Computed values

formula & symmetry & case & theory & remark & result \\
\hline
monoclinic MoSc$_3$N$_4$ & P2/c, monoclinic & - & PET-OMAD-S (machine-learned potential) & - & atomic volume 10.6 Å3/atom \\
La2Pd4ZnHg3 & C222 & - & DFT-PBEsol & - & enthalpy of formation -0.53 eV per atom \\
orthorhombic GaCrMgS$_4$ & Imma, orthorhombic & neutral chromium monovacancy, 28-atom cell, from the pure elements & DFT (r2SCAN) & doubtful & E$_{form}$ 6.27 eV \\
tetragonal FeCs$_2$F$_4$ & I4/mmm, tetragonal & - & DFT (r2SCAN) & - & net magnetic moment μ 0.57 μB/atom \\